Compound & Space group & Case & Theory & Volume per atom [Å3/atom] \\
\hline
orthorhombic titanium orthosilicate & No. 65 & (001) in-plane biaxial strain of -0.5% & LDA & 8.8 \\
orthorhombic TiTaSi$_2$ & No. 25 & - & PBEsol & 14.9 \\